| Crystal | Symmetry | Method | Remark | E_f [eV/atom] | observed |
|---|---|---|---|---|---|
| CaMnBr5Cl | P1, #1 | MS0 | doubtful: it includes the strain energy of another functional's geometry | -1.36 | - |
| CdGaSbS | R3m | MS-PBEl | - | -0.36 | - |
| CrFe4Pd | F-43m, #216 | MS1 | - | 0.22 | - |
| Mg2PtZn | P4/mmm, #123 | HSE | - | -0.55 | - |
| RhCu2In | P4/mmm | MACE-MPA-0 (machine-learned potential) | - | -0.15 | - |
| Mg3N2 | R-3c | r²SCAN | - | -0.86 | Mg3N2 (Ia-3): formation enthalpy -115.1 kcal/mol, or -0.9982 eV/atom |
| Sc6Bi4SeS | C2/m | SCAN | doubtful: it includes the strain energy of another functional's geometry | -1.14 | - |
| Ba4NiZn | P4/mmm | GGA-PBEsol | - | 0.01 | - |
| Pt3Si2 | P-3m1 | r²SCAN | - | -0.54 | - |
| In2SnSe5 | P1 | DFT-LDA | - | -0.32 | - |
| Sc2InYN4 | Cmmm, #65 | r²SCAN | - | -1.50 | - |
| YZr2Rh | P4mm, #99 | MACE-MPA-0 (machine-learned potential) | - | -0.37 | - |
| WTiSi3C5 | P3m1, #156 | GGA-PBEsol | - | 0.06 | - |
| NaAlS2 | R-3m, #166 | mBEEF | - | -1.34 | - |
| HfPdSi | Pnma, #62 | GGA-PBEsol | - | -1.03 | - |
| ordered MgSe0.8Te0.2 | R3m, #160 | AM05 | doubtful: it includes the strain energy of another functional's geometry | -1.10 | - |
| MgLuNO | P4/mmm, #123 | MACE-MPA-0 (machine-learned potential) | - | -2.30 | - |
| Ba5Sb3P | Cmc2_1, #36 | PET-OMAD-S (machine-learned potential) | - | -1.02 | - |
| Ca2CuO3 | Immm, #71 | BEEF-vdW | - | -2.25 | - |
| BeZn3S4 | I-42m, #121 | MACE-MPA-0 (machine-learned potential) | - | -0.87 | - |
| Zr3Sn | P63/mmc | r²SCAN | - | -0.40 | - |
| Hf3Te2 | I4/mmm | rev-vdW-DF2 | - | -0.60 | - |
| InAl3NSb3 | R3m, #160 | DFT-LDA | - | -0.11 | - |
| VMoSb4 | Cm, #8 | DFT-LDA | doubtful: it includes the strain energy of another functional's geometry | -0.09 | - |